Computed values

LDA gives ZrNbTi2N4 [Pmm2] an average DOS within approximately ±0.2 eV of the Fermi level of 0.458 states/eV per atom.

r2SCAN gives Rh2GaGe [Fm-3m] (on the lattice of Co2GaGe) an average DOS within approximately ±0.2 eV of the Fermi level of 0.781 states/eV per atom and an avg. Fermi velocity v_F of 2.994 10⁵ m/s.

OFR2 predicts that ZrIn2 [Fddd] has an average DOS within approximately ±0.2 eV of the Fermi level of 1.066 states/eV per atom.

HSE06 gives CsC8 [P6/mmm] an average DOS within approximately ±0.2 eV of the Fermi level of 0.179 states/eV per atom.

HSE06 predicts that CuHf3N4 [Pm-3m] has an average DOS within approximately ±0.2 eV of the Fermi level of 0.250 states/eV per atom.

LDA predicts that In3AlBi4 [R3m] has an average DOS within approximately ±0.2 eV of the Fermi level of 0.088 states/eV per atom.

PBEsol predicts that NbPdSi [P6_3/mmc] has an average DOS within approximately ±0.2 eV of the Fermi level of 0.541 states/eV per atom, a VRH shear modulus G of 72.30 GPa, a VRH-averaged elastic modulus E of 194.2 GPa, a C11 of 332.4 GPa, a C12 of 185.2 GPa and a C13 of 148.9 GPa.

rVV10 predicts that Sn3Se2 [I4/mmm] has an average DOS within approximately ±0.2 eV of the Fermi level of 0.335 states/eV per atom.

HSE06 gives A15 Ta3Au [Pm-3n] (+1% uniaxial strain along [001], other dimensions held) an average DOS within approximately ±0.2 eV of the Fermi level of 1.080 states/eV per atom, a strain energy E_s of 2.191 meV atom⁻¹ and a tension-positive uniaxial stress of 4.056 GPa.

mTASK predicts that Cd4SSe2Te [R3m] has an average DOS within approximately ±0.2 eV of the Fermi level of 0.100 states/eV per atom.

r2SCAN+SOC predicts that V2Pb [I4/mmm] has an average DOS within approximately ±0.2 eV of the Fermi level of 0.647 states/eV per atom and an avg. Fermi velocity v_F of 2.844 10⁵ m/s.

r2SCAN gives ZrSi7 [Fm-3m] (on the lattice of ZrAl7) (remark: doubtful) an average DOS within approximately ±0.2 eV of the Fermi level of 0.408 states/eV per atom.

PBEsol gives RuAgCu2 [Pmm2] an average DOS within approximately ±0.2 eV of the Fermi level of 0.571 states/eV per atom, an avg. Fermi velocity v_F of 4.100 10⁵ m/s, a VRH shear modulus G of 53.73 GPa, a VRH-averaged elastic modulus E of 146.9 GPa, an orientationally averaged unscreened plasma frequency of 5.184 eV and a (ρλ)_avg over directions of 10.24 10⁻¹⁶ Ω m².

GAM gives Cu2In2Sn [P-3m1] (on the lattice of Rh2In2Sn) an average DOS within approximately ±0.2 eV of the Fermi level of 0.344 states/eV per atom.

r2SCAN predicts that Ni4AuIn3 [P4/mmm] has an average DOS within approximately ±0.2 eV of the Fermi level of 0.511 states/eV per atom.

HSE06 gives TiAl3-type TaNi3 (-2.4% biaxial strain in the (001) plane) an average DOS within approximately ±0.2 eV of the Fermi level of 0.244 states/eV per atom, an avg. Fermi velocity v_F of 6.506 10⁵ m/s, a strain energy E_s of 17.33 meV atom⁻¹ and an average in-plane stress (tensile positive) of -10.18 GPa.

r2SCAN-L gives LaPt5 [P6/mmm] an average DOS within approximately ±0.2 eV of the Fermi level of 0.660 states/eV per atom.

PBEsol predicts that MgAuP [P4/nmm] has an average DOS within approximately ±0.2 eV of the Fermi level of 0.114 states/eV per atom.

SG4 gives Sn5GeSi3C [Cm] (at 1.5 GPa) an average DOS within approximately ±0.2 eV of the Fermi level of 0.068 states/eV per atom.

HSE06 gives AgZrZn2 [Amm2] an average DOS within approximately ±0.2 eV of the Fermi level of 0.388 states/eV per atom and an avg. Fermi velocity v_F of 6.242 10⁵ m/s.

TPSS predicts that Ti2LiAl3 [Cmmm] (on the lattice of Ti2ZnAl3) has an average DOS within approximately ±0.2 eV of the Fermi level of 0.544 states/eV per atom.

r2SCAN gives Co3Ni [Pm-3m] an average DOS within approximately ±0.2 eV of the Fermi level of 0.756 states/eV per atom, an avg. Fermi velocity v_F of 3.805 10⁵ m/s, a spin polarization ratio near the Fermi energy of -66.69 % and a maximum local spin moment of 1.966 μ_B.

rev-vdW-DF2 gives TiRhCo4 [F-43m] an average DOS within approximately ±0.2 eV of the Fermi level of 1.327 states/eV per atom, a spin polarization ratio near the Fermi energy of -66.13 % and a maximum local spin moment of 1.511 μ_B.

LDA gives Al4AsS3 [I4/mmm] an average DOS within approximately ±0.2 eV of the Fermi level of 0.325 states/eV per atom.

WC predicts that TaCu2In [Fm-3m] (+3% biaxial strain in the (110) plane) has an average DOS within approximately ±0.2 eV of the Fermi level of 0.516 states/eV per atom and an avg. Fermi velocity v_F of 3.264 10⁵ m/s.

rev-vdW-DF2 predicts that Ba2AgCu [P4/mmm] has an average DOS within approximately ±0.2 eV of the Fermi level of 0.975 states/eV per atom.

r2SCAN+rVV10 gives CaNiZn4 [P-6m2] (on the lattice of CaNiCu4) an average DOS within approximately ±0.2 eV of the Fermi level of 0.441 states/eV per atom.

LDA gives WTaMo4 [Cmmm] an average DOS within approximately ±0.2 eV of the Fermi level of 0.483 states/eV per atom.

WC gives Mo5Ru3 [Cmmm] (on the lattice of Ta5Ru3) an average DOS within approximately ±0.2 eV of the Fermi level of 1.071 states/eV per atom.

HISS predicts that Nb3VC2N2 [R-3m] has an average DOS within approximately ±0.2 eV of the Fermi level of 0.382 states/eV per atom.

r2SCAN predicts that CoAl2 [Fm-3m] has an average DOS within approximately ±0.2 eV of the Fermi level of 0.605 states/eV per atom and an avg. Fermi velocity v_F of 5.864 10⁵ m/s.

LDA predicts that TiPdNiAl [F-43m] has an average DOS within approximately ±0.2 eV of the Fermi level of 0.852 states/eV per atom, an avg. Fermi velocity v_F of 3.037 10⁵ m/s, a VRH shear modulus G of 46.18 GPa, a VRH-averaged elastic modulus E of 128.1 GPa, a C11 of 216.3 GPa and a C12 of 175.9 GPa.